DFT results

Compound; Symmetry; System; Functional; Remark; ²⁹Si HFC Axx (principal value of smallest magnitude) [MHz]; ²⁹Si A-tensor principal component of second-largest magnitude [MHz]; ²⁹Si A-tensor eigenvalue of greatest magnitude [MHz]
4H-SiC; P6_3mc; Os_Si, 4H polytype, charge +1, spin 1/2, on the quasi-cubic site of Si, about Cs symmetry, nucleus: Si with 4 C at 1.87 to 1.91 Å, 3.09 Å from the atom with the most spin, mean of 2 alike; HSE06; the isotropic part lacks core polarization; -30.2; -30.7; -42.3
zinc blende SiGe; -; Fe_Si, an ordered alloy, charge 0, spin 2, about C3v symmetry, nucleus: Si with 4 Ge at 2.40 to 2.42 Å, 3.92 Å from the atom with the most spin, mean of 3 alike; HSE06; the isotropic part lacks core polarization; -3.75; -4.21; -5.96
diamond cubic Si; Fd-3m; interstitial Cu, charge 0, spin 1/2, about Td symmetry, nucleus: Si with 4 Si at 2.36 to 2.39 Å and 1 Cu at 2.42 Å, 2.42 Å from the atom with the most spin, mean of 4 alike; HSE06; "probably depends on the cell's size; the isotropic part lacks core polarization"; -27.1; -28.2; -28.2
alpha-quartz SiO2; P3_221; (C_Si–Hf_Si) defect complex, charge +1, spin 1/2, about C1 symmetry, nucleus: Si with 4 O at 1.59 to 1.68 Å, 1.68 Å from the atom with the most spin; HSE06; the isotropic part lacks core polarization; 35.8; 38.3; 38.9
beta-Si3N4; -; (C_Si–Ti_Si) defect complex, charge -1, spin 1/2, about Cs symmetry, nucleus: Si with 4 N at 1.73 to 1.74 Å, 4.74 Å from the atom with the most spin; HSE06; the isotropic part lacks core polarization; -3.37; -3.48; -4.49